Computed values

TM predicts that the (100) face of Co3 Fe2 Ni2 (space group No. 12) (11.5 Å thin film) (remark: doubtful: it includes the strain energy of another functional's geometry) has a surface energy of 3.1 J/m².
HSE06 gives Al substituting for Ni (4-fold site) in Mo3 Ni2 O8 (space group No. 186) (1 in every 4 substituted) (remark: doubtful: the run may have ended in a false, metastable or unconverged electronic or spin state) a net spin moment of the cell of 5 μB.
r2SCAN predicts that the (100) face of Au3 K1 Sn3 (space group No. 59) (9.3 Å thin film) (remark: doubtful: the k-mesh, or the interpolation on it, may be too coarse) has a density of states within about 0.2 eV of the Fermi level of 0.279 states/eV per atom.
optB88-vdW predicts that Cu1 Si2 Zr1 (space group No. 129) has a density of states within about 0.4 eV of the Fermi level of 0.380 states/eV per atom.
LDA predicts that Cu substituting for Cd (site 2 of 2) in Cd2HgAsI3 (space group Pm) (1 in 8) has a calculated widest gap near the Fermi level of 0.745 eV and a calculated gap between filled and empty levels of 0.000 eV.
BLYP predicts that a neutral Pb vacancy in Cs1 F5 Pb2 (space group No. 139) (calculated in a cell of 32 atoms) has a calculated gap between filled and empty levels of 1.750 eV.
PBEsol predicts that the (100) face of Nb1 Zr2 (space group No. 129) (8.3 Å thin film) has a work function of 3.4 eV.
MS-B86bl gives the (001) face of K2NiF4-type K2CoF4 (6.5 Å thin film) a net magnetic moment of 0.4 μB per atom.
PBEsol gives O3 Pt1 Sr1 (space group No. 148) a mean electron effective mass of 3.42 electron masses.
HSE06 predicts that a neutral Ge vacancy in C2 Ga1 Ge1 Zr4 (space group No. 187) (32 atoms per supercell, pure elements as reference) (remark: doubtful: it includes the strain energy of another functional's geometry) has a formation energy of 2.5 eV.
LDA predicts that Ba1 O3 (space group No. 41) (remark: doubtful: it includes the strain energy of another functional's geometry) has a formation energy of -1.6 eV per atom.
r²SCAN+rVV10 gives a neutral Nb-on-W antisite defect (next to 3 S and 3 Te) in Nb2 S1 Te7 W2 (space group No. 156) (calculated in a cell of 36 atoms) a mean outward shift of the defect site's first shell of neighbours of 0.042 Å and a largest shift of a host atom of 0.074 Å.